Calculated properties

## iron dititanate [Cmcm]
Boltzmann equation in r2SCAN+U results
relative contribution of phonon coherences to the lattice thermal conductivity at room temperature (BTE, r2SCAN+U): 8.48 %
mean fractional phonon linewidth ⟨Γ/ω⟩ at room temperature from r²SCAN+U: 3.1 %

## AlSb3Zr5 [P63/mcm]
Ziman's formula (on r2SCAN's electron-phonon coupling, with PBEsol's spin-orbit correction) results
r2SCAN phonon-limited temperature coefficient of resistivity α at room temperature with any correction for spin-orbit coupling: 0.364 % per K

## K3NaO8Ru2 [C2/c]
r2SCAN results
D_calc: 3.38 g/cm^3
decomposition energy (negative if stable): 21 meV atom⁻¹
energy of cohesion: 4.26 eV per atom

## AlAs3In2 [I-4m2]
Boltzmann equation in r2SCAN+rVV10 results
fraction of the phonon thermal conductivity carried by interband tunneling at room temperature (r2SCAN BTE): 0.43 %
κ_L,max/κ_L,min at room temperature (r2SCAN, BTE): 1.58
minimum over directions of the lattice thermal conductivity κ_l at room temperature from r2SCAN Boltzmann transport: 12.76 W m-1 K-1
⟨Γ/ω⟩ (phonon BTE, r2SCAN, 300 K): 0.65 %
isotropically averaged lattice contribution to the thermal conductivity at room temperature (vdW-corrected r2SCAN): 17.73 W m-1 K-1

## HZO [P21]
r2SCAN results
hydrostatic charge constant (d_h): 7.7 pC/N
minimum principal piezoelectric strain coefficient for a field along the polar axis: 1.8 pC/N
largest shear component of the piezoelectric tensor d_ij: 7.5 pC/N
maximum thickness-shear electromechanical coupling coefficient k²: 2.2 %

## Ca3OZn [Pm-3m], (110) slab
r2SCAN results
E_surf: 0.73 J m⁻²

## Ba4CaO15Zr5 [P4/mmm]
HSE06 results
calculated bandgap energy: 4.65 eV

## AlPSZn [R3m]
r2SCAN+rVV10 results
net spin moment: 0.00 μB per atom

## FeB-type hafnium monosilicide [Pnma]
r2SCAN, from the elastic constants results
polycrystalline longitudinal sound velocity: 5.45 km/s
polycrystalline shear wave velocity v_s: 3.20 km/s
Debye temperature (T_D) derived from the elastic tensor: 409 K

## Sc3VO6 [Ibca]
r2SCAN+U results
G: 86 GPa
Young's modulus E: 224 GPa

## cesium lithium chromate [P21/c]
HSE06 results
calculated smallest direct band-gap energy E_g,dir: 4.54 eV

## Al4HfNi2Zn [I4/mmm]
r2SCAN results
G: 87 GPa
Young's modulus E: 215 GPa

## C2NiTh2 [I4/mmm]
r2SCAN results
mean atomic volume: 17.5 Å3/atom

## C4RhSc3 [C2/m]
r2SCAN results
enthalpy of formation: -0.62 eV per atom

## infinite-layer NdNiO2
r2SCAN+DMFT at 600 K results
remark: with mostly assumed scattering
electronic contribution to the thermal conductivity of the paramagnetic phase at 600 K (DMFT): 5.2 W m-1 K-1

## O9Pb2V3 [Cc]
r2SCAN+U, with HSE06's ε∞ results
highest zone-centre phonon wavenumber with the longitudinal-optical (LO) correction: 969 cm-1